Calculations on a neutral vacant Se site in kesterite Cu2BeSnSe4 with DFT-r2SCAN yield a change in total cell magnetization due to one vacancy of 0.00 μB.
With DFT-r2SCAN, we obtain for a neutral Mn vacancy in Mn2Pd3Sn (C2/m) a change in total cell magnetization due to one vacancy of 4.33 μB.
Calculations on a neutral vacant Al site in Al1 Fe1 O6 Sr2 (No. 123) with DFT-r2SCAN yield a change in total cell magnetization due to one vacancy of 1.95 μB.
With DFT-r2SCAN, we obtain for a neutral vacant Y site in Ga8 Ir1 Y2 (No. 123) a change in total cell magnetization due to one vacancy of 0.00 μB.